Simulation summary

* MgZnS2 in P-4m2: Boltzmann equation in the hybrid HSE06 relative coherence contribution to the lattice thermal conductivity at 300 K (BTE, HSE06) 0.53 %, highest-to-lowest directional ratio of lattice thermal conductivity κl at 300 K obtained by solving the BTE with HSE06 1.25, lattice thermal conductivity along the least conductive direction at 300 K (BTE, HSE06) 14.93 W m-1 K-1, mean ratio of phonon linewidth to phonon frequency at 300 K from the Boltzmann equation with HSE06 force constants 0.94 %, average lattice thermal conductivity at 300 K (HSE06) 17.45 W m-1 K-1
* cubic NaClO₃: Boltzmann equation in r2SCAN mean ratio of phonon line width to phonon frequency at 300 K (DFT-BTE, r2SCAN) 8.10 %
* Pb₃Bi in Pm3̄m: r2SCAN, with independent particles imaginary refractive index k of the film at 248 nm 2.80, 248 nm refractive index (RI) of the film 0.41
* UIr₃B₂(112̄1) surface in P6/mmm: r2SCAN γ_surf 1.99 J/m²
* KAs in P212121: r2SCAN enthalpy of formation -0.59 eV/atom; vs experiment: formation enthalpy -102.9 kJ/mol (298 K)
* stannite CuZn₂InS₄: Boltzmann equation in r2SCAN Wigner coherence term as a fraction of the total lattice thermal conductivity at 300 K (r2SCAN, Boltzmann transport) 1.00 %, ratio of κL in the most conductive direction to that in the least conductive at 300 K (Boltzmann transport, r²SCAN) 1.01, r2SCAN BTE phonon thermal conductivity κph in the direction of poorest heat conduction at 300 K 13.58 W m-1 K-1, mean ratio of phonon line width to phonon frequency at 300 K (DFT-BTE, r2SCAN) 1.50 %, orientation-averaged phonon thermal conductivity at 300 K from r²SCAN Boltzmann transport calculations 13.66 W m-1 K-1
* Ti₅Al₂C₃ MAX phase: r2SCAN crystallographic density Dx 4.16 g/cm³, energy above the convex hull of competing phases 0 meV atom⁻¹, crystal binding energy relative to isolated atoms 6.19 eV/atom, D(EF) 0.31 per eV per atom
* ScMn₆Si₆(101̄0) surface in P6/mmm: r2SCAN γ_surf 1.85 J/m²
* Y₃Rh₂Si₃ in Cmcm: r2SCAN enthalpy of formation -1.06 eV/atom
* Li₃Sr₃Ni₄N₄ in Immm: LDA crystallographic density Dx 4.32 g/cm³, energy above the convex hull of competing phases -19 meV atom⁻¹, D(EF) 0.43 per eV per atom
* AgBiW₂O₈ in C2/m: HSE06 volume per atom 13.7 A^3/atom
* Ti₃SiC₂(101̄0) surface in P6₃/mmc: r2SCAN electron work function 4.01 eV; vs experiment: Ti3SiC2 (P63/mmc): work function 5.07 eV
* HfTa3C2 in P-3m1: r2SCAN majority-minus-minority spin polarisation of the current 0.00 %, ħω_p (minimum over directions) 2.82 eV, highest Drude plasma frequency along any direction 3.37 eV, resistivity–MFP product 22.5 10⁻¹⁶ Ω m², best-axis ρλ product 18.0 10⁻¹⁶ Ω m², ρ0λ along the worst transport axis 25.6 10⁻¹⁶ Ω m²
* TmOI in P4/nmm, temperature: 300: HSE06+D3 HSE06 BTE lattice thermal conductivity κL in the best-conducting direction at 300 K 9.34 W m-1 K-1, Tr(κL)/3 of the isotope-pure crystal at 300 K from the phonon Boltzmann equation with HSE06 6.54 W m-1 K-1, four-phonon scattering rate normalized to the total rate for heat-carrying phonons at 300 K (BTE at the HSE06 level) 10.8 %, phonon MFP at 50% of cumulative κL at 300 K from the HSE06 Boltzmann transport equation 14.5 nm, a-axis lattice thermal conductivity at 300 K (BTE, HSE06) 9.34 W m-1 K-1, lattice thermal conductivity along the b axis at 300 K from the Boltzmann transport equation with HSE06 9.34 W m-1 K-1
* Ho2CF2 in P-3m1, (0001) surface: r2SCAN+rVV10 γ_surf 0.57 J/m²
* ordered MgGe₀.₅Si₀.₅N₂ in Pmn2₁: r2SCAN volume per atom 11.1 A^3/atom